1. the Mo vacancy on Si-terminated C11b MoSi2(001), ideal cut, lowest-energy termination: RPBE (remark: not checked against measurements; this ideal face wouldn't be stable in equilibrium; may not be converged with the cell's size) ΔEf^eff vs. stoichiometric bulk at 300 °C 0.16 eV